DFT results

optB86b-vdW predicts that Li1 Ta3 in Pm-3n has a ΔHf of 0.45 eV/atom.